{"compound": "LiMgFeF6", "space_group": "Cmm2", "method": "r2SCAN+U", "energy of formation [eV per atom]": -3.1}
{"compound": "ErFeSi", "space_group": "P4/nmm", "method": "GGA-PBE", "energy of formation [eV per atom]": -0.6}